Calculated properties

Compound, Symmetry, Functional, Result, lab value
CuAu-ordered CuAlSe2, P-4m2, r²SCAN+rVV10, D_calc 4.84 g/cm³; decomposition energy (negative if stable) 12 meV per atom; E_coh per atom 4.04 eV/atom, "CuAlSe2 (chalcopyrite, I-42d): density = 4.7 g/cm³"
NaGaSb4, F222, r²SCAN+rVV10, D_calc 5.05 g/cm³; decomposition energy (negative if stable) 61 meV per atom; E_coh per atom 2.71 eV/atom, -
In2Se3, P2_1, r²SCAN+rVV10, D_calc 5.93 g/cm³; decomposition energy (negative if stable) -20 meV per atom; E_coh per atom 3.35 eV/atom, In2Se3 (hexagonal): density = 5.8 g/cm³ (298 K); In2Se3 (phase not stated): cohesive energy = 3.05 eV per atom (heats of formation)
Be12Sn2O15, P3m1, r²SCAN, D_calc 4.15 g/cm³; decomposition energy (negative if stable) 84 meV per atom; E_coh per atom 5.94 eV/atom, -
Pt2B, P6_3/mmc, r²SCAN, D_calc 17.36 g/cm³; E_coh per atom 6.04 eV/atom; total DOS at the Fermi energy 0.602 per eV per atom, -
pilsenite (Bi4Te3), R-3m, optB86b-vdW, D_calc 8.36 g/cm³; decomposition energy (negative if stable) -10 meV per atom; total DOS at the Fermi energy 0.02 per eV per atom, density = 8.45 g/cm³ (pilsenite)
Pd2RhSe4, R-3m, rev-vdW-DF2, D_calc 7.72 g/cm³; decomposition energy (negative if stable) 77 meV per atom; total DOS at the Fermi energy 0.65 per eV per atom, -
ZnFeO2, Pmc2_1, r²SCAN+U, D_calc 5.22 g/cm³; decomposition energy (negative if stable) 44 meV per atom, -